compound, system, theory, remark, "common logarithm of the forward reaction rate coefficient (per second, from the adsorbed state) at 400 °C"
a-Al2O3 (7.2 OH/nm²), "reaction O-[C4H12NSi]* + MoCl5 → O-MoCl4* + [C4H12NSi]Cl at a full inhibitor layer of bis(dimethylamino)dimethylsilane (bound by SiMe2(NMe2)2 + H* → SiC4H12N* + C2H7N; 1.8 per nm²), 1.11 nm² cell, gas at 10 Pa", transition-state theory on HSE06-D3(BJ)//r2SCAN+rVV10, not checked against measurements; an unconfirmed saddle; one patch of a glass that a learned potential made; other bonds change too; the slab has a lower form; with estimated vibrations, 5.3